Computed values

compound & symmetry & case & theory & V/N [Å³/atom] \\
\hline
CoTi$_3$Hf$_3$SeS & P$\bar{6}$ & -0.8% biaxial strain in the (0001) plane & DFT (PBEsol) & 15.8 \\